Compound	Symmetry	Case	Method	Remark	Highest-frequency Γ mode without LO–TO splitting [1/cm]
CoNiAg	Imm2	in the CoNiCu lattice	EAM (force field)	without LO-TO splitting	304
Hf2N2S	Immm	-	r²SCAN	without LO-TO splitting	688
MnRh2Ga	Fm-3m	-	HSE12	without LO-TO splitting	250
Ti2Li	I4/mmm	in the Ti2Ag lattice	HISS	without LO-TO splitting	421
TeAsI	P63mc	-	r²SCAN+D3(BJ)	without LO-TO splitting	224
HfZrP2S2	Imm2	in the HfZrAs2S2 lattice	r²SCAN	without LO-TO splitting	333
Cu2Sb-type manganese aluminum germanide	-	under 20 GPa pressure	HSE	without LO-TO splitting	416
Sr2Pd3O5	Cmmm	-	PET-OMat-S (machine-learned potential)	without LO-TO splitting	577
CaBeGe	F-43m	-	PET-OMat-S (machine-learned potential)	without LO-TO splitting	288
HfMoSi2C4	P3m1	-	GGA-PBEsol	without LO-TO splitting	878
BaMgCu2	R-3m	in the BaMgAu2 lattice	r²SCAN	without LO-TO splitting	234
HgZn4SeTe4	R3m	-	PET-OMAD-S+D3(BJ) (machine-learned potential)	without LO-TO splitting	227
InGa2AlSb4	P-42m	-	MACE-MPA-0 (machine-learned potential)	without LO-TO splitting	284
Cs3Li3As2	R-3m	-	r²SCAN	without LO-TO splitting	488
InB3N4	P-4m2	-	GGA-PBEsol	without LO-TO splitting	1080
WVN	P3m1	-	HSE	without LO-TO splitting	575
Ta2Fe3Mn	R-3m	-	HSE	without LO-TO splitting	393
cadmium diarsenide	I4122	under uniaxial strain of -0.75% in the [110] direction	GGA-PBEsol	without LO-TO splitting	252
HfSiSe4	I41/amd	-	GGA-PBEsol	without LO-TO splitting	464
HfZrS2Se2	Cm	-	r²SCAN+D3(BJ)	without LO-TO splitting	310
MoRh6Al	P4/mmm	-	GGA-PBEsol	without LO-TO splitting	275
NaBiZr2O6	Imm2	-	r²SCAN+D3(BJ)-ATM	without LO-TO splitting	781
antiperovskite Sc3InN	Pm-3m	under uniaxial strain of -3.6% in the [110] direction	HSE	without LO-TO splitting	519
TaMo3	Immm	[010]–[001] shear strain: +4.5%	EAM (force field)	without LO-TO splitting	257
CrPt3	Pm-3m	in the CrAu3 lattice	r²SCAN	without LO-TO splitting	138
AuAgIn	P4/nmm	-	PET-OMat-S (machine-learned potential)	without LO-TO splitting	135
MoRu2Si	P4/mmm	-	PET-MAD-S 1.6 (machine-learned potential)	without LO-TO splitting	357
Y2ZnAl3	P63/mmc	-	GGA-PBEsol	without LO-TO splitting	372
Ag2CuIn	P4/mmm	-	HSE	without LO-TO splitting	160
LaHgSbO	P4/nmm	-	r²SCAN	without LO-TO splitting	351
ZrSi2C3	Imm2	-	HSE	without LO-TO splitting	812
SrAgCuGe2	I-4m2	-	GGA-PBEsol	without LO-TO splitting	214